Crystal & System & Theory & Remark & Result \\
\hline
wurtzite GaN with Y on 4.17% of the cation sites & stress-free, one quasi-random Ga46Y2N48 cell, single domain & HSE06 & not checked against measurements & elastic constant C11 346 GPa; elastic constant C12 132 GPa; elastic constant C13 103 GPa; elastic constant C33 366 GPa; elastic constant C44 94 GPa \\
interstitial vanadium inside the layer in free-standing monolayer 2H-MoTe2 & - & HSE06 & not checked against measurements & binding energy of the free neutral atom to the sheet (positive if bound) 3.12 eV \\
gas-phase reaction BH2I → BHI + H & - & rev-vdW-DF2//PBE0-D3(BJ) & not checked against measurements & reaction enthalpy at 298 K 425.2 kJ/mol \\
N_O defect in a-In-Ga-Zn-O with a cation ratio of In:Ga:Zn = 1:3:2 & mean across sites & HSE06 & a learned potential made the glass; not checked against measurements, and a related check on crystals missed & transition level above valence band (+1/-1) 1.62 eV \\
wurtzite-structure AlN with 33.3% of its cation sites occupied by Lu & (0001) film, -3% biaxial strain, Al32Lu16N48 SQS cell, homogeneous polarization switching via the h-BN-like structure & PBEsol & the same calculation in r2SCAN+rVV10 missed its lab check; real films switch at far lower fields & intrinsic coercive field from the path's steepest slope (forward) 38.9 MV/cm; intrinsic coercive field from the path's steepest slope (backward) 40.0 MV/cm \\
gaseous AuMe(PF3) & name: methyl(trifluorophosphine)gold & ωB97M-V without VV10//ωB97X-D3(BJ) & not checked against measurements & mean static electronic polarizability 10.6 Å³ \\
the reaction H2* + Cl* → HCl* + H* on Rh(111) precovered with 4.0 Cl per nm² & 1.01 nm² cell & optB88-vdW//rev-vdW-DF2 & not checked against measurements; an adsorbed state may be short-lived & reaction energy (each species adsorbed separately) 0.66 eV \\
6-atom Pt cluster on TiN(111) terminated by a complete O layer at the positions of the next N layer & lowest-lying isomer found, unreacted with the support & PBEsol & the same calculation in r2SCAN+rVV10 missed its lab check; a larger cell may hold a lower, longer shape; rests on an intact structure that is metastable against reacting with the surface; the program warned about an electronic state; an idealized termination & binding energy per atom against free atoms (positive if bound) 4.20 eV \\